Calculated properties

compound; system; theory; remark; shortest bond length O-Al [Å]; longest bond length O-Al [Å]; bond length O-Al (to the adsorbate) [Å]
clean α-Al2O3(0001); "surface O atom (bonded to 3 Al, and to Al of the adsorbate; level with the adsorbate-free surface's top heavy atom; one of 3 alike) beside reacted AlMe3 (split into CH3Al (on O) and 2 × CH3 (on Al)), adsorbate coverage of 0.73 per nm²"; r²SCAN+rVV10; other products may be lower; 1.89; 2.08; 1.85